DFT results

Calculations on the (110) surface of RhAsP in P21/c (8.0 Å film) with DFT (r2SCAN) yield an electron work function of 4.72 eV. Calculations on Ga substituting for Co (next to 4 Al, 4 Co and 4 Ta) in Ta2Co3Al3 in P-4m2 (1 in 12) with DFT (r2SCAN) (remark: doubtful: it includes the strain energy of another functional's geometry) yield a substitutional energy of -0.83 eV. With DFT (r2SCAN), we obtain for a neutral palladium-on-platinum antisite defect (site 3 of 5) in Pt$_{12}$Pd$_3$Ga in #123 (32-atom simulation cell, with respect to the elemental phases) a formation energy E$_f$ of -0.01 eV. Calculations on a neutral vacancy on the indium sublattice in Ti$_3$InN$_2$ in #194 (48-atom simulation cell, with respect to the elemental phases) with PET-OMat-S (machine-learned potential) yield a formation energy E$_f$ of 1.64 eV. With SCAN+rVV10, we obtain for Cd substituting for Al (CdAl) (site 2 of 2) in ordered In₀.₂₅Ga₀.₂₅Al₀.₅P in I4̄, #82 (1 in 10) a calculated largest energy gap near the Fermi level of 1.852 eV and a calculated HOMO-LUMO gap of 0.000 eV. With hybrid DFT (HSE06), we obtain for RbLiSnBr5Cl in P1 a formation energy of -1.31 eV atom⁻¹. With DFT (r2SCAN), we obtain for the (001) surface of Y4Ga2N in I4/mmm (14.8 Å film) a mean nearest-neighbour distance of 2.576 angstrom, a film thickness t from the outermost nuclear positions of 12.37 angstrom and a shortest interatomic distance of 2.321 angstrom. Calculations on the (110) surface of MoFe2Pt3 in P4/mmm (7.6 Å film) with DFT (r2SCAN) yield an average DOS within approximately ±0.2 eV of the Fermi level of 0.787 states/eV per atom, a spin polarization near E$_F$ of -39.05 % and a maximum local spin moment of 3.408 μB. Calculations on the (1 0 0) face of MgNiIn in #62 (8.5 Å thick layer) with HSE12s+SOC yield a calculated band gap of 0.00 eV. With vdW-DF-cx, we obtain for HfTiV$_2$Se$_8$ in #12 a net spin moment of 0.19 μB per atom. With hybrid DFT (HSE06), we obtain for the (11-20) surface of RbMgCrF6 in P312 (5.2 Å film) a maximum local spin moment of 2.477 μB. Calculations on Ag substituting for Cu in AuCu3 in P63/mmc (1 in 18) with SevenNet-0 (machine-learned potential) yield a substitutional energy of 0.30 eV. Calculations on a neutral Si-on-Bi antisite (site 2 of 2) in La8SiBi5 in I-4 (28-atom cell) with DFT (r2SCAN) yield an average outward relaxation of the first-neighbor shell around the defect of -0.151 angstrom and a maximum host-atom displacement Δr$_{max}$ of 0.329 angstrom. With DFT-PBEsol, we obtain for the (1 1 0) face of Pt$_4$Cu in #87 (12.9 Å thick layer) a surface energy per unit area of 2.50 J/m². With DFT-PBEsol, we obtain for a neutral Yb-on-Cd antisite in YbCu4Cd in F-43m (24-atom cell) (remark: doubtful: the average over energy may be far from the value at the Fermi level itself, and can even change the other way) an average DOS within approximately ±0.4 eV of the Fermi level of 2.144 states/eV per atom. With PET-OMat-S+D3(BJ) (machine-learned potential), we obtain for a neutral vacancy on the scandium sublattice in ScTaO$_4$ in #10 (24-atom simulation cell, with respect to the elemental phases) a formation energy E$_f$ of 13.29 eV.